{"compound": "ordered HgS0.75Te0.25", "space_group": "R3m", "method": "r²SCAN", "remark": "without LO-TO splitting", "highest zone-center phonon frequency [cm-1]": 273}